monoclinic FeMn₅O₈ (space group Cm); PBE+U; magnetic moment per atom 0.1 μ_B/atom